First-principles data

formula & symmetry & system & method & remark & result \\
\hline
Pt$_{2}$Cu & Cmcm, #63 & (100) facet, 5.6 Å thick & r2SCAN & - & electron work function 5.30 eV \\
Ga2AlB2P5 & Cm & - & PET-OMAD-S+D3(BJ) (machine-learned potential) & without LO-TO splitting & highest Γ-point phonon frequency 719 1/cm \\
FeNi5Ga2 & I4/mmm & (100) surface, 3.7 Å film & r2SCAN & - & net magnetic moment μ 0.68 μ_B/atom \\
CaY2Te3 & P-3m1 & (11-20) surface, 8.7 Å film & PBEsol & - & theoretical energy band gap 0.00 eV \\
BaPd$_{2}$SnSb & P2$_{1}$/m, #11 & - & PBEsol & - & bulk modulus K 82 GPa \\
copper trifluoride & R-3c, #167 & gold-for-copper substitution (AuCu), 1 of 8 replaced & PET-MAD-S 1.6 (machine-learned potential) & - & ΔE$_{sub}$ 1.71 eV \\
RhPdZnGa & - & (110) film, thickness ≈ 8 Å, Al substituted for the outermost Ga & rev-vdW-DF2 & - & electron work function 5.08 eV \\
Co4NiSi10 & I4/mmm & - & SevenNet-l3i5 (machine-learned potential) & - & bulk modulus K 177 GPa \\
RbLiSnBr$_{6}$ & P312, #149 & - & PBEsol & doubtful & harmonic mean of the directional hole effective masses 1.697 m0 \\
Ta5Mo2 & - & (001) film, about 14 Å thick ({310} on the underlying cubic axes), with Nb for the outermost Ta & HSE06 & - & theoretical energy band gap 0.00 eV \\
BiInSb$_{2}$Se$_{6}$ & Cm, #8 & sheet, layer count 1 & HSE06+D3 & - & CBM effective mass 0.16 m0 \\
L21 TiCu$_{2}$Al & - & chromium-for-copper substitution (CrCu), 1 of 16 replaced & HISS & - & near-Fermi-level density of states (DOS, window half-width ≈ 0.4 eV) 0.277 states/eV per atom \\
wolframite-type scandium orthotantalate & - & iridium-for-tantalum substitution (IrTa), 25% Ir doping & r²SCANh & - & theoretical width of the largest electronic gap close to E$_{F}$ 2.016 eV; theoretical energy of the lowest unoccupied state relative to the highest occupied state 1.085 eV; net magnetic moment of the simulation cell (spin only) 2 μB; maximum site-projected spin moment 0.963 μB \\
Sn$_{2}$Ge$_{2}$RuP$_{4}$ & P1, #1 & - & r2SCAN & - & ΔH$_{f}$ -0.18 eV atom⁻¹ \\
LaScTiIr2 & I-4m2 & - & r2SCAN & - & near-Fermi-level density of states (DOS, window half-width ≈ 0.2 eV) 0.906 states/eV per atom \\
Sc3NiC4 & Immm & (100) surface, 6.8 Å film & r2SCAN & - & electron work function 3.79 eV \\
Ta2CSb2 & R-3m & sheet, 3 layers & MS-B86bl & - & near-Fermi-level density of states (DOS, window half-width ≈ 0.2 eV) 0.402 states/eV per atom \\
Ta$_{3}$Al$_{2}$C & P4$_{1}$32, #213 & fluorine-for-carbon substitution (FC), 1 of 4 replaced & r²SCAN+rVV10+SOC & - & ΔE$_{sub}$ 0.48 eV \\
NbW3Se5Te3 & P3m1 & N substituting for Se (site 3 of 5), 1 in 15 & PET-OMAD-S (machine-learned potential) & doubtful: it includes the strain energy of another functional's geometry & ΔE$_{sub}$ 1.05 eV \\
SnZnSSe & P3m1 & sheet, 2 layers & HISS & - & theoretical lowest direct bandgap 2.331 eV; harmonic mean of the directional hole effective masses 2.199 m0 \\
Ca3Ga3Si2TaO14 & P321 & Se substituting for O (next to 1 Ga and 1 Ta), 1 in 28 & HSE06 & - & theoretical width of the largest electronic gap close to E$_{F}$ 4.215 eV; theoretical energy of the lowest unoccupied state relative to the highest occupied state 4.215 eV \\
MgCd$_{4}$Te$_{5}$ & R3m, #160 & sulfur-for-tellurium substitution (STe) (site 5 of 5), 1 of 20 replaced & HLE16 & - & theoretical width of the largest electronic gap close to E$_{F}$ 1.687 eV; theoretical energy of the lowest unoccupied state relative to the highest occupied state 1.687 eV \\
HfNbMnCo & F-43m, #216 & (110) facet, 4.3 Å thick & r2SCAN & - & net magnetic moment μ 0.65 μ_B/atom \\
SrCaSi & F-43m, #216 & - & HSE03 & - & theoretical width of the largest electronic gap close to E$_{F}$ 0.719 eV; theoretical energy of the lowest unoccupied state relative to the highest occupied state 0.719 eV \\
Sc5ZrRu6 & Immm & (001) surface, 20.2 Å film & r2SCAN & - & mean distance to the closest neighbouring atom 2.737 Å; film thickness (nucleus to nucleus) 18.08 Å; separation of the closest pair of atoms 2.697 Å \\
Ac$_{4}$CoCl$_{5}$ & Immm, #71 & (100) facet, 6.0 Å thick & vdW-DF2 & doubtful: it includes the strain energy of another functional's geometry & E$_{surf}$ 0.53 J m-2 \\
SrCrF$_{5}$ & C2/c, #15 & neutral fluorine vacancy defect (VF) (site 1 of 3), 28-site supercell & PBEsol & - & net magnetic moment of the simulation cell (spin only) 13 μB; maximum site-projected spin moment 2.711 μB \\
TaWReS$_{6}$ & Cm, #8 & sheet, thickness of 2 layers & rVV10 & - & theoretical energy band gap 0.78 eV \\
BaIn$_{2}$Te$_{4}$ & I422, #97 & (100) facet, 4.2 Å thick & LDA & - & CBM depth below vacuum 3.97 eV \\
cadmium diiodide & - & silver-for-cadmium substitution (AgCd) in a sheet, 1 of 12 replaced & HSE03 & - & ionization energy 6.49 eV \\
FrRb$_{2}$Ag$_{3}$As$_{2}$ & R-3m, #166 & - & RS-DDH & - & theoretical width of the largest electronic gap close to E$_{F}$ 2.023 eV; theoretical energy of the lowest unoccupied state relative to the highest occupied state 2.023 eV \\
InGa$_{4}$As$_{2}$Sb$_{3}$ & I-4m2, #119 & (100) facet, 4.3 Å thick & r²SCAN+rVV10 & - & E$_{surf}$ 0.56 J m-2 \\